compound  symmetry  experiment  method  E_form [eV per atom]
ScF3  I-4  ScF3 (Pm-3m): formation enthalpy -1658 kJ/mol (298 K)  r2SCAN  -4.10
O3-type sodium chromite  -  formation enthalpy -208.9 kcal/mol (298 K)  r2SCAN  -2.29
CsNaFe₂O₄  C222₁  -  r2SCAN  -1.72
inverse perovskite LiSrH3  Pm-3m  -  r2SCAN  -0.61